crystal & symmetry & measured & theory & remark & ΔHf [eV per atom] \\
\hline
ordered Zr0.5Ti0.5Ge & P4/mmm, #123 & - & PBE & - & -0.57 \\
Pd2Co7Sn3 & P3m1 & - & WC & doubtful: it includes the strain energy of another functional's geometry & 0.06 \\
Cu2Ni & Fm-3m, #225 & - & PBE & - & 0.44 \\
RuNiSi2 & P21 & - & MACE-MPA-0 (machine-learned potential) & - & -0.57 \\
rocksalt BN & - & BN (phase not stated): formation enthalpy = -254 kJ/mol, or -1.3161 eV/atom (298 K) & r2SCAN & doubtful: it includes the strain energy of another functional's geometry & 0.56 \\
OsMnVHf & F-43m, #216 & - & r2SCAN & - & -0.29 \\
AlIn2As2Sb & Imm2, #44 & - & PBEsol & - & -0.18 \\
Na4PtPd & R-3m & - & PBEsol & - & 0.20 \\
InAlB2Sb4 & P222, #16 & - & PBEsol & - & 0.57 \\
cubic HfO2 & Fm-3m, #225 & HfO2 (phase not stated): formation enthalpy = -271.5 kcal/mol (298 K) & PBE & doubtful: it includes the strain energy of another functional's geometry & -3.46 \\
ordered Sc0.5Ga0.5N & C2/m, #12 & - & PET-OMat-S (machine-learned potential) & - & -0.96 \\
Ti2N2O & Cmc2_1, #36 & - & LDA & doubtful: it includes the strain energy of another functional's geometry & -2.04 \\
Cu3SSe2 & P3m1, #156 & - & PBE & - & -0.16 \\
spinel Cr2CdS4 & Fd-3m, #227 & - & SevenNet-l3i5 (machine-learned potential) & - & -0.72 \\
BiSbS4 & P-6m2 & - & PET-MAD-S 1.6 (machine-learned potential) & - & 0.06 \\
TiZrHfS6 & P3m1, #156 & - & r2SCAN & doubtful: it includes the strain energy of another functional's geometry & -1.34 \\